YMg3(AsO4)(SO4)3 (No. 115), (110) facet
functional: r²SCAN
γ_surf: 0.59 J m⁻²

Ag2CdSnSe4 (No. 6), (10-2) facet
functional: r2SCAN+rVV10
remark: perhaps lowered by a distortion
γ_surf: 0.37 J m⁻²

Cu2Ta4O11 (No. 15), (111) facet
functional: r²SCAN
γ_surf: 1.18 J m⁻²

LuHf2ZrN5 (No. 8), (010) facet
functional: r²SCAN
γ_surf: 1.55 J m⁻²

fcc thulium, (111) facet
functional: r²SCAN
γ_surf: 1.13 J m⁻²

AlWO4 (No. 14), (111) facet
functional: r2SCAN+U
γ_surf: 1.51 J m⁻²

CaCu5-type ThCo5, (21-30) facet
functional: r²SCAN
γ_surf: 1.84 J m⁻²

TlInTaWO6 (No. 74), (100) facet
functional: r²SCAN
γ_surf: 0.85 J m⁻²